DFT results

Formula & Symmetry & Theory & Result \\
\hline
Sc3PdO & I4/mcm & PBEsol & density of states within about 0.2 eV of the Fermi level 0.904 states/eV per atom \\
orthorhombic lanthanum gallate & No. 62 & HSE06+BSE & refractive index at 589 nm with excitons 2.165 \\